Calculated properties

TM run on Ag₆InSr₂ (P3̄m1) (remark: doubtful: it includes the strain energy of another functional's geometry) finished: formation energy = -0.14 eV/atom
rev-vdW-DF2 run on MgCN₂ (magnesium cyanamide) (I4̄2d), (1 1 0) surface, t_film = 15.8 Å (remark: doubtful: the cells may differ in a second way, such as a distortion that only some of them made, so their differences needn't come from the stated change) finished: ionization energy = 6.54 eV
r2SCAN meta-GGA run on Ag₂CaGa₂ (P4/nmm), (1 0 0) surface, t_film = 6.4 Å (remark: doubtful: it includes the strain energy of another functional's geometry) finished: surface energy = 0.91 J/m2
HSE06 hybrid DFT run on TaNiGe (Pnma), (010) surface, 3.7 Å film (remark: doubtful: it includes the strain energy of another functional's geometry) finished: surface energy = 2.09 J/m2
HSE06 hybrid DFT run on Hf₃N₆TaZr₂ (P3m1), oxygen dopant on a nitrogen site (site 5 of 6), 1 in every 24 substituted (remark: doubtful: it includes the strain energy of another functional's geometry) finished: substitution energy = -0.80 eV
DFT (PBEsol) run on Ag₄ScY (Cmmm), (1 0 0) surface, t_film = 5.1 Å finished: work function = 3.63 eV
HSE06 hybrid DFT run on HfTi2Ni2Si3 (Pm), neutral Ni vacancy (3-fold site), 32-atom cell finished: density of states within about 0.4 eV of the Fermi level = 0.546 states/eV per atom
PET-OMat-S (machine-learned potential) run on beta-iron disilicide, silver dopant on an iron site (site 2 of 2), 1 in every 8 substituted finished: substitution energy = 3.63 eV